Simulation summary

Calculations on the (010) facet of SrI2 (strontium iodide) (No. 61) (7.6 Å film) with HSE yield a mean distance to the nearest neighbour of 3.202 Å, a distance between the film's outermost nuclei of 4.483 Å and a shortest distance between two atoms of 3.188 Å.
Calculations on a neutral native fluorine interstitial in Rb2OsF6 (No. 225) (36-atom cell) with HSEsol yield a net spin moment of the cell of 7 μB and a largest spin moment on one atom of 1.217 μB.
Calculations on the Nb4InC2Bi (11-20) surface (No. 187) (4.9 Å film) with r²SCAN yield a work function of 3.92 eV.
With rVV10, we obtain for a neutral hydrogen monovacancy in Cu2PtC6N8H6 (No. 164) (69-atom cell, from the pure elements) a formation energy of 1.95 eV.
Calculations on the Ta2AlO6 (100) surface (No. 136) (7.0 Å film) with GGA-PBEsol yield a work function of 4.18 eV.
With r²SCAN, we obtain for a film with its surfaces parallel to the (001) planes of Rh2Ni3 (about 13 Å thick ({110} on the underlying cubic axes), with Cu for the outermost Ni) a density of states within about 0.2 eV of the Fermi level of 1.023 states/eV per atom, a spin polarisation near the Fermi level of -52.69 % and a largest spin moment on one atom of 0.937 μB.
With LDA, we obtain for a sheet of WSe2 an electron affinity of 3.69 eV.
Calculations on chalcopyrite MgSiP2 (I-42d) with GW (G0W0@PBE) yield a calculated widest gap near the Fermi level of 1.798 eV and a calculated gap between filled and empty levels of 1.798 eV. In experiments on it, the band gap is 2.03 eV (chalcopyrite, 298 K, pseudodirect, E perpendicular to c, photoconductivity).
Calculations on InAl2Sb3 (No. 9) with r²SCAN yield a volume of 31.2 Å³ per atom.
With OFR2, we obtain for Hf substituting for In in InS (Pnnm) (1 in 16) (remark: doubtful: it includes the strain energy of another functional's geometry) a substitution energy of -1.02 eV.
Calculations on a neutral cobalt interstitial defect in Ba2LaRuO6 (No. 148) (30-atom cell, from the pure elements) with BEEF-vdW (remark: not the ground state; doubtful: it includes the strain energy of another functional's geometry) yield a formation energy of 2.77 eV.
With r²SCAN, we obtain for Zr2Ag3PdSn2 (No. 224) a density of states within about 0.4 eV of the Fermi level of 0.452 states/eV per atom.